First-principles data

According to r2SCAN+U, monoclinic Mg3Ti2O6 [C2/m, monoclinic] has a magnetization M of 0.00 μB per atom.

According to r2SCAN, SnMoO4(TeO3) [P1] has an E_form of -1.67 eV/atom.

According to r2SCAN, SrMoSiO6 [C2/m] has a volume of 13.7 A^3/atom.

At the r2SCAN level, hexagonal LaLu2N3 [P63/mmc, hexagonal] shows a volume of 14.7 A^3/atom.

According to r2SCAN, the hexagonal ZnZrN2 (10-10) surface [P63mc, hexagonal] has a surface energy of 1.34 J m-2.

According to r2SCAN, hexagonal ThCo4Si [P-6m2, hexagonal] (remark: the magnetic order is undecided) has a magnetization M of 0.75 μB per atom.

According to r2SCAN, the cubic ordered CsSn0.5Ge0.5Cl3 (211) surface [Fm-3m, cubic] has a surface energy of 0.12 J m-2.

According to r2SCAN, the tetragonal Au2ZnGa3 (102) surface [P4/nmm, tetragonal] has a surface energy of 0.73 J m-2.